Compound, Space group, Functional, Result
LiBeP, F4̄3m, ensemble Monte Carlo (on r²SCAN's valleys corrected by HSE06), (v_peak − vd(2E_peak))/v_peak for electrons 15 %; maximum electron drift velocity 1.90 10⁷ cm/s; field required for 90% of maximum electron velocity 98 kV/cm; electron mobility parallel to the electric field (Monte Carlo) 800 cm²/(V s); mean electron energy ⟨E⟩ (F = 100 kV/cm) 0.122 eV; average electron velocity over the first 50 nm at 100 kV/cm 1.64 10⁷ cm/s
IrGaSi₆, R3̄m, r2SCAN, formation energy per atom -0.1 eV per atom
AlNOF₄, P2₁, the Bethe-Salpeter equation for an X-ray absorption spectrum (on r²SCAN's bands), BSE absorption cross-section at the first O K-edge peak 9.15 Mb
KMg2BiSe, P21/m, "HSE06 with spin-orbit coupling, on the junction's k-mesh", calculated SOC-included band gap of the junction's host crystal 1.60 eV